Computed values

zincblende aluminum phosphide (space group F-43m, no. 216) by HSE06+D3 -> formation enthalpy -0.68 eV atom⁻¹ [expt.: formation enthalpy = -166.5 kJ/mol (single crystal, 298 K)]
tetragonal Cu2SrO2 (space group I41/amd, no. 141) by HSE06+D3 -> formation enthalpy -1.45 eV atom⁻¹